Formula  Symmetry  Case  Method  Remark  Result
α-alumina  -  Ge(Al)–Ga(Al) complex, charge +1, atom: O with 2 Al at 1.87 to 1.89 Å, 1 Ge at 1.95 Å and 1 Ga at 2.10 Å, 2.0 Å from the defect  r2SCAN  -  Bader charge of O (ground state) -1.51 e; change in the Bader charge of O (from the perfect crystal) 0.17 e
[Mn(C2H7NO)(OH)(H2O)3]⁺ dissolved in water  -  octahedral, sextet, ligand bound by 1 alcohol OH and 1 amine N, protonated at coordinated alcohol O; ligand, in any protonation state: ethanolamine  B3LYP-D4/C-PCM with no outer waters  -  highest harmonic wavenumber 3835 cm-1
amorphous GeSe  -  reaction Ge-Se + H2 → Ge-H + H-Se of one molecule with one Ge-Se bond, mean over 3 typical bonds  r2SCAN+rVV10  barely checked against measurements; a learned potential made the glass; probably about 0.2 eV too low, to judge by coupled cluster on molecules; many such bonds gave no path; at some sites the attacked bond doesn't fully break  activation barrier (from the molecule's lowest state beside the bond) 1.56 eV
monoclinic HfO2  P21/c  N on O's site next to Nb on Hf's site, charge -1, spin 1/2, on the O site with 4 Hf at a mean 2.20 Å, about C1 symmetry, nucleus: Hf with 7 O at 2.05 to 2.25 Å, 3.44 Å from the atom with the most spin  PBEsol on HSE06 geometries  hardly checked against measurements for such a metal; the isotropic part lacks core polarization  isotropic ¹⁷⁷Hf hyperfine coupling a 19.1 MHz; axial ¹⁷⁷Hf hyperfine coupling b (A∥ = a + 2b) -0.34 MHz
a-Ga-Zn-O (cation ratio Ga:Zn = 2:1)  -  Ga atom (bonded to 5 O; to 4 O without the defect; 2.43 Å from the defect) at interstitial H (charge +1; as a hydroxyl; nearest metals Ga at 2.4 Å, Zn at 2.5 Å, Zn at 2.6 Å, Ga at 2.7 Å and Ga at 3.0 Å)  r2SCAN  not checked against measurements; a learned potential made the glass; includes a lasting rearrangement of the glass; without the cell's charged background, about 0.2 eV higher per unit of positive charge; with the core hole its sign may differ  initial-state Ga 1s binding-energy shift (relative to its element's mean in the defect-free film) -0.34 eV; initial-state Ga 1s binding-energy shift (relative to the same atom without the defect) -0.28 eV
amorphous-phase Zr2Al2O7  -  reaction Zr-O + H2 → Zr-H + H-O of one molecule with one Zr-O bond, at one 2.12 Å bond picked for a low transition state, with the attacked Zr bonded to 6 O, and the leaving O to 2 Al and 1 Zr at angles of 108° and 130° to the bond, before the molecule comes  r2SCAN+rVV10  a learned potential made the glass  Bader charge of the attacked Zr 2.66 e; Bader charge of the leaving O -1.56 e
monoclinic zirconia  P21/c, monoclinic  Y(Zr)–Hf(Zr) complex, charge +1, spin 1, about C1 symmetry, nucleus: Hf with 7 O at 2.04 to 2.26 Å, part of the defect, 3.83 Å from the atom with the most spin  DD-PBE0 on HSE06 geometries  -  net spin on the atom (in its Voronoi cell) 0.000 electrons
β-Si3N4(0001) with 6.0 NH2 and 6.0 NH per nm²  -  etch step (*N)2(*NH)Si(NH2) + HCl(g) → (*N)2(*NH)SiCl + NH3(g) (HCl replacing NH2), 1.50 nm² cell  r2SCAN+rVV10  this method missed its lab check on barriers; a higher saddle may lie on the way; the saddle covers only a later part of the step; the saddle covers only part of the step  reverse barrier (from the adsorbed products) 1.50 eV
HZO (HfZrO4)  Pc, monoclinic  Ta(Hf)–Ga(Hf) complex, polar orthorhombic phase, Hf and Zr in alternate (001) planes, charge +1, spin 1/2, about C1 symmetry, nucleus: O with 2 Zr at 2.04 to 2.15 Å and 1 Hf at 2.14 Å, 2.83 Å from the atom with the most spin  HSE06  a lower, rearranged state exists  net p spin on the atom (in its PAW sphere) 0.013 electrons
amorphous SiO2 with 1.4 free OH per nm²  -  etch step (*O)Si(OH)3 + H2O(g) → *OH + Si(OH)4(g) (H2O breaking the last Si-O back bond; once the site has reacted with 2 H2O), at the Si that starts bonded to O at 1.61, O at 1.63, O at 1.63 and O at 1.63 Å, whose 1.63 Å bond breaks, 1.45 nm² cell  r2SCAN+rVV10  one patch of a glass that a learned potential made; one site of one small amorphous model; the reference surface relaxed to a lower form; the surface is metastable, as it has a lower form  highest occupied level of the slab (after the step, with any gaseous product gone, relative to vacuum) -7.44 eV; lowest unoccupied level of the slab (after the step, with any gaseous product gone, relative to vacuum) -1.77 eV; change in the cell's outward dipole (after the step, with any gaseous product gone, from the surface before the step) 0.30 e Å
W–O bond cleavage in WO2(OH)-OWO2OH (a cluster model of WO3) by aqueous NH2OH attacking through its O atom  -  3 further explicit waters, etchant at 1 mol/L, a path on which the metal first binds the new group  ωB97M-V/C-PCM//B3LYP-D4  this method missed its lab check; includes the metal's uptake of water; the metal may hold too few waters; forms with a further bridge, which can be much lower, were left out  Gibbs energy of the reactant complex relative to the separated reactants (25 °C) -80.2 kJ/mol; Gibbs energy of the first transition state relative to the separated reactants (W-O forms and H transfer, 25 °C) -77.8 kJ/mol; Gibbs energy of the intermediate relative to the separated reactants (with the bond whole and a new group other than water on the metal, 25 °C) -111.1 kJ/mol; Gibbs energy of the second transition state relative to the separated reactants (W-O breaks, 25 °C) -65.7 kJ/mol; Gibbs energy of the product complex relative to the separated reactants (25 °C) -65.9 kJ/mol
4H-silicon carbide  P63mc, hexagonal  F(i)–Cl(C) complex, 4H polytype, charge -1, spin 1/2, on the hexagonal site of C, about C1 symmetry, nucleus: F with 1 Si at 1.77 Å, part of the defect, 2.84 Å from the atom with the most spin  r2SCAN on HSE06 geometries  -  net spin on the atom (in its Voronoi cell) 0.004 electrons
reaction AlF3(g) + Si2Cl6(g) → Al(SiCl3)F2(g) + SiCl3F(g)  -  -  ωB97X-D3(BJ)  -  Al-Si distance (new bond in the first product) 2.41 Å; Al-Si Mayer bond order (new bond in the first product) 0.88; Hirshfeld charge on the Al in the first product 0.64 e; Si-F distance (new bond in the second product) 1.58 Å; Si-F Mayer bond order (new bond in the second product) 1.18; Hirshfeld charge on the Si in the second product 0.42 e
a-In-Ga-O (cation ratio In:Ga = 2:1)  -  O atom (bonded to 2 In and 1 Ga at 1.79 to 2.17 Å), defect-free, quenched sample 5  r2SCAN  such values missed their lab check; a learned potential made the glass  quadrupole coupling C_Q of ¹⁷O 5.00 MHz; field-gradient asymmetry η 0.53
Bi adatom at a close-packed Au(100) step  -  -  transition-state theory on RPBE with r2SCAN+rVV10's prefactor  the same calculation in r2SCAN+rVV10 missed its lab check on barriers; the prefactor is assumed, and may be tenfold off  rate per path of descending the step by exchange (25 °C) 4.3 s⁻¹; rate per path of descending the step by exchange (100 °C) 910 s⁻¹; rate per path of descending the step by exchange (250 °C) 410000 s⁻¹; rate per path of descending the step by exchange (400 °C) 1.2e+07 s⁻¹
SiCl4(a) → SiCl3(a) + Cl(a) on Si-terminated Mo3Si(110) predosed to a coverage of 7.4 Br atoms/nm²  -  1.35 nm² cell  harmonic transition-state theory on optB88-vdW//rev-vdW-DF2  the same calculation in rev-vdW-DF2 missed its lab check on clean surfaces' barriers; the saddle has no imaginary mode on a rigid slab; the layer rearranges into a higher form than its reference, and a lower one may exist; a lower path may have been missed; may be too fast, as any rise to the separated fragments isn't counted  log10 of the forward rate constant in s⁻¹ (200 °C) -15.2; log10 of the forward rate constant in s⁻¹ (300 °C) -10.5; log10 of the forward rate constant in s⁻¹ (400 °C) -7.2; log10 of the reaction probability per collision from the gas (300 °C, if the layer doesn't block it) -22.5
monolayer TaOBrI in the NbOI2 structure with alternating Br and I bridges and metal–metal dimers across the Br bridges  -  in a form with no polar shift, on the polar form's lattice  LDA  not checked against measurements; it has no polar well  energy relative to the polar form 0.0 meV per 8-atom cell
amorphous In-Ga-Zn oxide (In:Ga:Zn = 2:1:2)  -  O atom (bonded to 3 In and 1 Ga; 3.28 Å from the defect) at an O vacancy holding one H (charge +1; as H on metal; the missing O was bonded to 3 In and 1 Zn; nearest metals In at 1.8 Å, Zn at 2.0 Å, In at 2.2 Å, Ga at 3.5 Å and Zn at 3.7 Å)  LAK on r2SCAN geometries  such values missed their lab check; a learned potential made the glass; includes a lasting rearrangement of the glass; the sign means little, as η is near 1  quadrupole coupling C_Q of ¹⁷O -3.62 MHz
hydroxylated ZnO (wurtzite) (0001), 5.6 bridging OH/nm^2  -  reaction OH* + H2O2 → OOH* + H2O (surface group's replacement), 1.08 nm² cell  r2SCAN+rVV10  not checked against measurements; no saddle was found; the barrier from the intact adsorbed state is unknown; the polar slab has an unscreened field; the product isn't quite the equation's  activation barrier (from the start of the path) 0.00 eV; overall barrier (largest rise from any state to a later one, desorption included) 0.99 eV
isolated slab with 6 metal-atom layers built from bulk P21/c HfO2 in the (001) orientation  -  2×1 cell, bare, doped with 1 Ba for Hf and 1 O vacancy per 53 Å² cell, dopants in the second cation layer  PBEsol on r2SCAN+rVV10 geometries  not checked against measurements  solution energy (taking up rock-salt BaO and giving off monoclinic HfO2) 0.652 eV per Ba; change on doping in the vacuum-level step (face near the dopants minus far face) 0.00 eV
low-density amorphous structure of InGaZnO4 at 5.24 grams per cubic centimetre  -  metal atom (of those within 4 Å) whose 1s level changes most at an O vacancy (charge +2)  r2SCAN ΔSCF  not checked against measurements; a learned potential made the glass; without the cell's charged background, about 0.2 eV higher per unit of positive charge; some sites include a lasting rearrangement of the glass  core-level Ga 2p binding-energy shift (relative to its element's mean in the defect-free film, mean over 8 sites where that is Ga) 0.50 eV; core-level Ga 2p binding-energy shift (relative to its element's mean in the defect-free film, lowest of 8 sites where that is Ga) -0.56 eV; core-level Ga 2p binding-energy shift (relative to its element's mean in the defect-free film, highest of 8 sites where that is Ga) 1.62 eV
hydroxylated hexagonal La2O3(0001) surface with 10.0 OH/nm²  -  reaction OH* + AcOH → OAc* + H2O (surface group's replacement), 1.20 nm² cell  HSE06-D3(BJ)//r2SCAN+rVV10  not checked against measurements; no saddle was found; the product isn't quite the equation's  overall barrier (largest rise from any state to a later one, desorption included) 0.42 eV
amorphous In-Ga-Zn oxide (In:Ga:Zn = 1:2:1)  -  O atom (bonded to 1 In and 2 Ga; 2.82 Å from the defect) at an O vacancy holding one H (charge -1; as H on metal; the missing O was bonded to 1 In, 1 Ga and 1 Zn; nearest metals Zn at 1.7 Å, Ga at 1.9 Å, In at 2.6 Å, Ga at 3.0 Å and Ga at 3.4 Å)  r2SCAN  not checked against measurements; a learned potential made the glass; it may ionize in a larger cell; metals trap two of the electrons, and in HSE06 such forms are almost never as stable as charge +1; without the cell's charged background, about 0.2 eV higher per unit of positive charge; with the core hole its sign may differ  initial-state O 1s binding-energy shift (relative to its element's mean in the defect-free film) 0.14 eV; initial-state O 1s binding-energy shift (relative to the same atom without the defect) -0.43 eV
aqueous reaction H3PO4 + Zn(OH)(SH)(H2O)2 → Zn(OH)(OP(O)(OH)2)(H2O)2 + H2S  -  undissociated molecules at 1 mol/L in pure water, no explicit solvent  r2SCAN-D4/SMD//B3LYP-D4  checked against only a few measurements  Gibbs energy of reaction at 25 °C -22.9 kJ/mol